| Formula | Symmetry | Theory | Formation enthalpy [eV per atom] | measured |
|---|---|---|---|---|
| trigonal CsLaO2 | P-3m1, #164 | r2SCAN | -2.7 | - |
| monoclinic ZnZrSb2O8 | P2, #3 | r2SCAN | -2.1 | - |
| hexagonal thallium(I) phosphate | P63, #173 | r2SCAN | -1.7 | - |
| tetragonal SrPt3P | P4/nmm, #129 | r2SCAN | -0.9 | - |
| tetragonal potassium hexachlorohafnate | I4/m, #87 | r2SCAN+rVV10 | -2.3 | K2HfCl6 (Fm-3m): formation enthalpy -1957 kJ/mol (298 K) |
| trigonal NaPbI3 | P3m1, #156 | r2SCAN+rVV10 | -0.9 | - |
| ThCuAsP | P4/nmm | r2SCAN | -1.0 | - |
| Rb2Pd3S4 | Fmmm | r2SCAN | -0.9 | - |
| orthorhombic AcNi | Cmcm, #63 | r2SCAN | -0.2 | - |
| trigonal Sr3Ca3IrPt2 | P3m1, #156 | r2SCAN | -0.6 | - |
| trigonal MoBS3 | P-3m1, #164 | r2SCAN+D4 | -0.8 | - |
| rhombohedral rubidium germanium bromide | R3m, #160 | r2SCAN+rVV10 | -1.2 | - |
| hexagonal ThIrSn | P-62m, #189 | r2SCAN | -1.0 | - |
| cubic NaLi3O2 | Pn-3m, #224 | rev-vdW-DF2 | -1.7 | - |
| tetragonal Cs2ZnO2 | I4/mmm, #139 | r2SCAN | -1.4 | - |
| monoclinic Ga4Zr2SnO12 | C2/m, #12 | r2SCAN | -2.5 | - |
| tetragonal SrPt2Ge2 | I4/mmm, #139 | PBE | -0.7 | - |
| tetragonal La3ZnO5Cl | P4/nmm, #129 | r2SCAN | -3.2 | - |
| rhombohedral Li2Cd3Cl8 | R-3m, #166 | r2SCAN+rVV10 | -1.6 | - |
| cubic Cu3TeI | P213, #198 | r2SCAN+rVV10 | 0.0 | - |
| NaLi2Au2 | P4/mbm | r2SCAN | -0.5 | - |
| rhombohedral La3ThN4 | R3m, #160 | r2SCAN | -1.6 | - |
| trigonal Bi2Mg3Cl12 | P312, #149 | r2SCAN+rVV10 | -1.7 | - |
| monoclinic LuBiO2Cl2 | P21/m, #11 | r2SCAN+D4 | -2.4 | - |
| tetragonal CsPt4Zn2 | P4/mmm, #123 | PBE | -0.2 | - |
| orthorhombic sodium yttrium chloride | Fddd, #70 | r2SCAN+rVV10 | -2.4 | - |
| monoclinic TaReO6 | P21, #4 | r2SCAN | -2.3 | - |
| cubic MgIrSb | F-43m, #216 | r2SCAN | -0.5 | - |
| LaCdI | R-3m | r2SCAN+rVV10 | -1.0 | - |
| M-type lutetium tantalate | - | r2SCAN | -3.5 | - |
| tetragonal TbScH4 | P4/mmm, #123 | r2SCAN | -0.8 | - |
| orthorhombic BaDy2NiO5 | Immm, #71 | r2SCAN | -3.1 | - |